DFT results

At the HSE06 on r²SCAN geometries level, a Zn atom (bonded to 4 O; 3.75 Å from the defect) at interstitial H (charge -1; as H on metal; nearest metals Zn at 1.6 Å, In at 2.1 Å, Zn at 2.1 Å, Ga at 3.0 Å and In at 3.2 Å) in amorphous InGaZnO4 of low density (4.75 g/cm³) (remark: such values missed their lab check; a learned potential made the glass; usually not the lowest form at this charge) shows a C_Q(⁶⁷Zn) of 26.6 MHz.